Crystal & Theory & Ev(ZnGeN₂) - Ev(SiC) [eV] & Ec(ZnGeN₂) - Ec(SiC) [eV] \\
\hline
Pna2₁ ZnGeN₂ (010)/4H SiC (112̄0) junction & r2SCAN+rVV10 with HSE06 band edges & -0.979 & -0.856 \\